Calculated properties

At the LDA level, perovskite PbTiO3 ((110) film at +2% biaxial strain, space group P1, pseudocubic axes a ≤ b, single domain at 0 K and fixed strain) (remark: the same calculation in r2SCAN+rVV10 missed its lab check; the cell is polar, so this may be a frozen ferroelectric's response; one mode may be slightly unstable) shows a large-signal εr (E ⊥ film plane, ±1 MV/cm) of 148, a polarisation response to a 1 MV/cm field normal to the film, in the less polarisable sense of 12.84 μC/cm2 and an energy stored per unit volume at a through-thickness field of 1 MV/cm of the stiffer polarity of 6.35 J/cm³.
At the DD-r2SCAN level, the S-Sn pair (S_O–Sn_Si) in α-quartz silica in P3221, #154 (lowest-energy configuration for each charge state) (remark: not checked against measurements) shows a donor level (+1/0) above Ev of 3.01 eV, a ∂(ε(+1/0) − E_VBM)/∂P of 101 meV/GPa and a rate of change with pressure of EC − ET for the (+1/0) level of 28 meV/GPa.
According to r2SCAN+rVV10, NO adsorbed on the clean Al(111) surface (adsorbed without dissociation, 0.91/nm²) (remark: this method missed its lab check; at best metastable, as a reacted form is lower in r2SCAN+rVV10) has an adsorption energy E_ads (negative = exothermic) of -2.90 eV.
According to r2SCAN+rVV10, Si-substituted Pca2₁ Hf0.75Zr0.25O2, 6.25% of cation sites (cell relaxed to zero stress, single Hf23Zr7Si2O64 SQS, lowest-energy polarization inversion path found with no imposed uniformity, 32 f.u.) (remark: not checked against measurements; the path passes a structure below both polar states) has a ΔEsw (switching barrier) of 4.2 meV per formula unit.
According to transition-state theory on rev-vdW-DF2//r2SCAN+rVV10, the reaction Si-H* + SiH2(NMe2)2 → Si-SiH2(NMe2)* + HNMe2 (ligand exchange on a hydrogen-ended surface) on 2×1-reconstructed Si(100) surface with each dimer atom capped by a single hydrogen atom (slab area 1.18 nm² per cell) (remark: not checked against measurements; a higher saddle may lie on the way) has a log_10 k(100 °C) for barrier crossing by the adsorbed reactant (k in s⁻¹) of -1.9, a log_10 k(200 °C) for barrier crossing by the adsorbed reactant (k in s⁻¹) of 1.1, a log_10 k(300 °C) for barrier crossing by the adsorbed reactant (k in s⁻¹) of 3.0 and a log_10 k(400 °C) for barrier crossing by the adsorbed reactant (k in s⁻¹) of 4.4.
According to r2SCAN+rVV10, centrosymmetric orthorhombic (Pbcn) HfO2 with Si dopants on 6.25% and Sn dopants on 6.25% of the metal sites (zero external stress, random alloy modelled by one Hf28Si2Sn2O64 SQS) (remark: not checked against measurements; the polar phase is strongly distorted) has a relative energy with respect to the ferroelectric Pca2_1 phase of 9.0 meV per formula unit.
At the r2SCAN level, Si on As's site next to interstitial Li in zinc-blende GaAs in F-43m (charge 0, atom: Ga with 1 Si at 2.42 Å, 3 As at 2.46 to 2.52 Å and 1 Li at 2.80 Å, 2.4 Å from the defect) shows a ground-state partial charge on gallium from Bader analysis of 0.46 e and a change in Ga Bader charge relative to the perfect crystal of -0.21 e.
At the PBEsol level, an anatase TiO2/GeO2 (001) superlattice (5+1 cation planes per period, relaxed, I-4m2, ideal anatase axes a ≤ b, single-domain at 0 K, no strain relaxation under field) (remark: the same calculation in r2SCAN+rVV10 missed its lab check) shows a dielectric constant κ normal to the layers, averaged over the field range ±1 MV/cm of 20.7, an out-of-plane ΔP at E = 1 MV/cm of 1.75 μC/cm2 and a stored energy density at an out-of-plane field of 1 MV/cm of 0.87 J/cm³.
According to rev-vdW-DF2, SiFI* on tetragonal MoSi2(110) (Mo/Si termination) (remark: some starts fell apart, so it may be short-lived) has a smallest bond length between Si of the adsorbate and Mo of the surface of 2.39 Å, a minimum Si(ads)-Si(surf) bond distance of 2.70 Å, a smallest bond length between I of the adsorbate and Mo of the surface of 2.90 Å, a d(F–Si) in the adsorbate of 1.62 Å and a d(Si–I) in the adsorbate of 2.69 Å.
At the r2SCAN+rVV10 on rev-vdW-DF2 geometries level, an ordered monolayer of the amine C6H7N (R-NH2 → RNH2*, R = phenyl) on Ru(10-10) (clean surface) (remark: this kind of calculation missed its lab check; at one density or more, a ring has leant over, and binds through its carbons) shows an optimal packing density in terms of energy per molecule, comparing 3.49 and 4.36 of 3.49 molecules/nm².
According to HSE06-D3(BJ)//r2SCAN+rVV10, the ligand transfer F* + Al(CH3)3 → CH3* + AlF(CH3)2, which hands CH3 to a top Y atom (originally bonded to 3 O and 3 F) on F-covered bixbyite Y2O3(111) with 3.1 F atoms per nm² (1.94 nm^2 surface supercell) (remark: r2SCAN+rVV10 missed its lab check on barriers; a higher saddle may lie on the way; a lower path may exist; the barrier may be largely the molecule's release from another site; the reagent may bind far more strongly at the surface's O; the saddle may be that of another motion) has an overall activation barrier including product desorption (maximum energy increase from any state to a subsequent one) of 2.97 eV.
According to r2SCAN molecular dynamics, a lattice Mg atom given an initial recoil energy in magnesium oxide (MgO) in Fm-3m, #225 (one 74 eV recoil event along [-1 0.09 0.76] in a 184-atom cell at 0 K, 6-fold coordinated by O, launched 37° from the vector to a bonded neighbour, initial line of flight passing 0.5 Å from the Mg atom 2.9 Å ahead) has a kinetic energy of the primary knock-on atom at 33.83 fs of 0.87 eV.
According to r2SCAN, S at the coincidence interface of Ru(0001) with bcc Ta(110) (most stable site, one solute atom per 0.76 nm², matched at 6:5 surface cells, rotated by 19.5°, Ta strained by 0.2% and -1.8%) (remark: an idealized interface, with no sites tried inside the Ta) has a shortest S-Ru distance from the solute of 2.30 Å, a shortest S-Ta distance from the solute of 2.45 Å, a Bader charge of solute S of -0.73 e and a Voronoi volume VV of solute S of 13.2 Å³.
At the r2SCAN level, Pca2₁ HfO2 with Ba on 6.25% and Nb on 12.5% of the cation sites (zero external stress, random alloy modelled by one Hf26Nb4Ba2O64 SQS) (remark: not checked against measurements) shows a bulk modulus K (VRH) of 170 GPa and a polycrystalline shear modulus in the Hill approximation of 95 GPa.
According to r2SCAN, tetragonal (P42/nmc) ZrO2 with La on 12.5% of the cation sites and W on 6.25% of the cation sites (stress-free, one quasi-random Zr26La4W2O64 cell) (remark: the same calculation in r2SCAN+rVV10 missed its lab check; the tetragonal cell is distorted, and is tetragonal only on average) has a relative energy with respect to the ferroelectric Pca2_1 phase of -35.2 meV per formula unit.
According to r2SCAN, one C atom captured by the Mo monovacancy in molybdenum mononitride (MoN) in Pnma, #62 (C coordinated to 1 N, host N in off-lattice positions) (remark: not checked against measurements) has a binding energy of interstitial carbon to the vacancy excluding ZPE (positive for attraction) of 0.76 eV and an E_bind(C_i–vacancy) incl. ZPE (attraction positive) of 0.74 eV.
According to HSE06 ΔSCF on r2SCAN+rVV10 geometries, an N atom (in C6H17N2Si; bonded to 2 C and Si, and to Si of the surface; N-C 1.50 Å, N-Si 2.06 Å, N-surface Si 1.81 Å) of reacted SiMe2(NMe2)2 (split into C6H17N2Si (on N and Si) and H (on N)) on bare β-Si3N4 (0001) surface (surface coverage 0.67 nm⁻²) (remark: its lab check passed, but had no case like this; the surface is metastable, as it has a lower form; other products may be lower) has a N 1s BE (vs. E_vac of the adsorbate-free surface, one-point calibration to experiment) of 405.83 eV and a N 1s CLS relative to the substrate component of 3.17 eV.
According to PBEsol on HSE06 geometries, Zn on Hf's site in HfSiO4 in I41/amd (charge -1, spin 1/2, about Cs symmetry, nucleus: O with 1 Si at 1.62 Å, 1 Hf at 2.16 Å and 1 Zn at 2.16 Å, 2.59 Å from the atom with the most spin) (remark: this charge is never the stable one) has a ¹⁷O hyperfine coupling (Axx + Ayy + Azz)/3 of -3.26 MHz, an A_dip(¹⁷O) (A∥ = A_iso + 2A_dip) of -3.40 MHz, a nuclear quadrupole coupling constant of ¹⁷O of 3.22 MHz and a ∫(ρ↑ − ρ↓) dV over the atom's Voronoi cell of 0.024 electrons.
According to r2SCAN+rVV10, the removal of one surface atom as W(g) on S adsorbed on clean W(110), coverage 3.5 nm⁻² (0.85 nm^2 surface supercell) (remark: not checked against measurements; an upper bound) has a minimum removal energy over the sites sampled, any ligands coming from the surface of 9.84 eV.
According to HSE06, O vacancy with added F near the amorphous SiO2/amorphous InGaZnO4 interface (z = 0.1 Å into amorphous SiO2, with z = 0 at interface 2) (remark: one site in one model; a metastable level; the glass itself may hold the carrier; this method missed its lab check) has an ε(0/-1) − E_VBM, a-InGaZnO4 of 2.33 eV.
At the rev-vdW-DF2 level, an ordered monolayer of the phosphonic acid C12H11O3P (R-PO(OH)2 → RPO3H* + ½ H2, R = biphenyl-4-yl) on Ni(111) (clean surface) (Γ = 4.81 molecules nm⁻², 2/cell) (remark: not checked against measurements; uncertain by about 0.2 μB) shows a change in spin moment of the ferromagnetic slab upon adsorption of 0.2 μB per molecule.
At the r2SCAN level, an O atom (neighbours Zn at 1.96 Å (which has 3 O), Ga at 2.03 Å (3 O), In at 2.13 Å (5 O), Zn at 2.19 Å (4 O); 2.96 Å from the defect) at an O vacancy (charge 0; the missing O was bonded to 2 In, 1 Ga and 1 Zn; nearest metals Ga at 1.6 Å, In at 1.9 Å, Zn at 2.3 Å, In at 2.7 Å and Ga at 3.0 Å) in a-InGaZnO (In:Ga:Zn = 1:1:2) (remark: such values missed their lab check; a learned potential made the glass; includes a lasting rearrangement of the glass; the sign means little, as η is near 1) shows a ¹⁷O quadrupolar coupling constant C_Q of 3.47 MHz and an asymmetry parameter η of the electric field gradient tensor of 0.90.
At the ωB97M-V/SMD//B3LYP-D4 level, Si–C scission (cluster: Si(OH)3-CH3, model for: low-k OSG, etchant: aq. HF2⁻) (extra explicit waters: 4, etchant: 1 M, mechanism: associative) (remark: this method missed its lab check; the change with temperature is unreliable) shows a largest free energy barrier at 80 °C measured from the reactants or any preceding minimum of 164.0 kJ/mol and a decadic logarithm of the Eyring–Polanyi rate per bond in s⁻¹ at 80 °C with etchant at 1 mol dm⁻³ of -11.4.
At the r2SCAN level, an O atom (bonded to 4 In; 3.55 Å from the defect) (the higher in coupling of 2 such) at interstitial H (charge +1; as a hydroxyl; nearest metals In at 2.4 Å, In at 2.4 Å, In at 2.8 Å, In at 2.9 Å and In at 2.9 Å) in amorphous In-Ga oxide (In:Ga = 3:1) (remark: such values missed their lab check; a learned potential made the glass) shows a ¹⁷O quadrupolar coupling constant C_Q of -1.43 MHz and an asymmetry parameter η of the electric field gradient tensor of 0.24.
At the rev-vdW-DF2 level, one iridium atom incorporated on the rhodium sublattice of RhAl at 0.2 Å below the Al/Rh-terminated (110) face shows a signed vertical distance of Ir above the clean slab's top atoms of -0.19 Å, an Ir offset from the lattice site of 0.00 Å, a shortest Ir–Al distance of 2.50 Å, a shortest Ir–Rh distance of 2.97 Å, a Bader effective charge of Ir of -2.38 e and a max. host atom displacement of 0.03 Å.
According to DD-r2SCAN, the C-N pair (C_O–N_O) in sapphire (alumina) (lowest-energy configuration for each charge state) (remark: not checked against measurements) has an acceptor level (0/-1) above Ev of 5.44 eV, a ∂(ε(0/-1) − E_VBM)/∂P of 6 meV/GPa and a rate of change with pressure of EC − ET for the (0/-1) level of 44 meV/GPa.
According to r2SCAN-D4//ωB97X-D3(BJ), the gas-phase dissociative ionization e⁻ + AsH(NEt2)2 → AsH(NEt2)⁺ + NEt2 + 2 e⁻ (remark: not checked against measurements) has a 0 K thermochemical limit for the reaction of 8.52 eV.
At the DD-PBE0 on HSE06 geometries level, Mg on Hf's site next to a vacancy of O in HfO2 in Pca21 (charge +1, spin 1/2, on the O site with 3 Hf at a mean 2.10 Å, about C1 symmetry, nucleus: Hf with 7 O at 2.04 to 2.24 Å, 2.24 Å from the atom with the most spin) (remark: this charge is never the stable one; the electron may be partly the host's own) shows a ∫(ρ↑ − ρ↓) dV over the atom's Voronoi cell of -0.011 electrons.
At the PBEsol level, a single S adatom on Zr(0001) shows a nearest-neighbour distance to Zr at the saddle point for the most facile hop of 2.51 Å, a height above the topmost atom of the clean surface at the saddle point of the lowest-barrier hop of 1.78 Å and an abs(μ_spin) on the adatom (Hirshfeld, easiest-hop saddle) of 0.00 μB.
At the r2SCAN level, the H-O pair (interstitial H and O off-centre on a vacant Ni site) in NiAl in Pm-3m (CsCl type structure, 108-site supercell, 4.10 Å apart, sharing no host neighbours, H beside 2 Ni, O beside 4 Al and 1 Ni) (remark: not checked against measurements; the lone H has another site of nearly the same energy; may include binding to the vacancy beside O) shows a binding energy of the complex (positive if association is favoured) of 0.026 eV.
At the rev-vdW-DF2 level, H2 adsorbed on Rh(211) precovered with 2.8 CH2CHCH2 per nm² (1.07 nm² cell) (remark: this method missed its lab check on clean surfaces; an adsorbed state may be short-lived; it may split as it lands) shows an E_ads (negative if bound) of -0.33 eV and a ΔE_ads relative to the clean surface (positive = weaker adsorption) of 0.26 eV.
According to r2SCAN+rVV10, a C atom (bonded to 3 H and C) of intact adsorbed BuSH on clean (101) face of TiO2 in the anatase structure (surface coverage 0.86 nm⁻²) has a C–H bond length of 1.09 Å, a bonded C–C distance of 1.52 Å and a height relative to the topmost heavy atom of the surface before adsorption of 2.9 Å.